First-principles data

formula & symmetry & system & theory & remark & result \\
\hline
hexagonal BN(0001)/rhombohedral Ga2O3(0001) junction & - & - & r2SCAN+rVV10 & - & work of separation 0.552 J/m2; closest atomic contact across the interface 2.53 Å; interface dipole Δ -1.44 eV \\
ZrTa2GaC2 & P6_3/mmc & - & r²SCAN & - & shear modulus 137 GPa; elastic modulus 339 GPa \\
Gd2O3(110) covered by rhombohedral LaAlO3(10-14) & - & - & r2SCAN+rVV10 with HSE06 band edges & 4f levels left out & valence band step from Gd2O3 to LaAlO3 0.161 eV; conduction band step from Gd2O3 to LaAlO3 0.0130 eV \\
CeO2(110)/Ga2Se3(010) junction & - & - & r2SCAN+rVV10 & - & work of separation 1.30 J/m2; closest atomic contact across the interface 1.87 Å; interface dipole Δ -2.24 eV \\
LaGa2(10-12)/LiF(100) junction & - & - & r2SCAN+rVV10 & this method failed a lab check: work of separation & work of separation 0.454 J/m2 \\
Ca4As2O(001)/Ge(100) junction & - & - & r2SCAN+rVV10 & - & work of separation 0.962 J/m2; closest atomic contact across the interface 2.58 Å; interface dipole Δ -1.66 eV \\
IrP3(100) covered by CaS(100) & - & - & r2SCAN+rVV10 with HSE06 band edges & - & valence band step from IrP3 to CaS -2.52 eV; conduction band step from IrP3 to CaS 0.183 eV \\
MnFe3Co2Rh2 & Pn-3m & - & r²SCAN & - & magnetic moment 2.33 μB per atom \\
Fm-3m BaF2(110) on Cmcm Ta3N5(001) & - & - & r2SCAN+rVV10 & - & work of separation 1.07 J/m2; closest atomic contact across the interface 2.05 Å; interface dipole Δ -2.28 eV \\
NbW9 & R-3m & (10-10) surface & r²SCAN & - & WF 4.23 eV \\
Ta2Nb4SnC2P3 & P-6m2 & - & r²SCAN & - & bulk modulus 198 GPa \\
LaAl0.75Ga0.25O3–Ba0.5Sr0.5TiO3 heterointerface on a (001) SrTiO3 substrate & - & - & a dielectric-dependent hybrid + SOC & - & valence band step from Ba0.5Sr0.5TiO3 to LaAl0.75Ga0.25O3 -0.229 eV; calculated energy gap of LaAl0.75Ga0.25O3 5.48 eV; calculated energy gap of Ba0.5Sr0.5TiO3 3.30 eV \\
ZrGe2 contact on Si(001) & - & - & r²SCAN & - & interface energy 0.498 J/m2 \\
Pnma SrHfO3(010) on I-42m Cu2CdSnS4(001) & - & - & r2SCAN+rVV10 with HSE06 band edges & - & valence band step from Cu2CdSnS4 to SrHfO3 -1.49 eV; conduction band step from Cu2CdSnS4 to SrHfO3 3.19 eV \\
Y2Si2O7(010)/BaO2(110) junction & - & - & r2SCAN+rVV10 & - & work of separation 1.41 J/m2; closest atomic contact across the interface 2.35 Å; interface dipole Δ 0.578 eV \\
LaS(100)/CrB(010) junction & - & - & r2SCAN+rVV10 & - & work of separation 2.24 J/m2; closest atomic contact across the interface 2.83 Å \\